Computed values

amorphous InGaZnO4 of low density (4.75 g/cm³), In atom (bonded to 4 O; 3.15 Å from the defect) at an O vacancy holding one H (charge -1; as H on metal; the missing O was bonded to 1 In, 1 Ga and 2 Zn; nearest metals Zn at 1.7 Å, Ga at 2.0 Å, Zn at 2.3 Å, In at 2.5 Å and Zn at 3.2 Å)
functional: r2SCAN meta-GGA
remark: such values missed their lab check, which had only other elements; a learned potential made the glass; it may ionize in a larger cell; metals trap two of the electrons, and in HSE06 such forms are almost never as stable as charge +1
C_Q (e²qQ/h) of ¹¹⁵In: -313 MHz
asymmetry parameter η of the electric field gradient tensor: 0.85